Calculated properties

(110) NbV4Mn5 surface (P4/mmm, no. 123), 6.1-Å-thick slab by PBEsol (remark: doubtful) → E_surf 3.22 J/m²
(11-20) CdInSbS surface (R3m, no. 160), 4.4-Å-thick slab by PBEsol+D3(BJ) (remark: doubtful: it includes the strain energy of another functional's geometry) → E_surf 0.52 J/m²
(100) CaTi2WO8 surface (C2/m, no. 12), 10.5-Å-thick slab by optB86b-vdW (remark: doubtful: it includes the strain energy of another functional's geometry) → E_surf 0.85 J/m²
(10-11) La4Zn2In surface (R-3m, no. 166), 8.9-Å-thick slab by HSE06 (remark: doubtful: it includes the strain energy of another functional's geometry) → E_surf 0.82 J/m²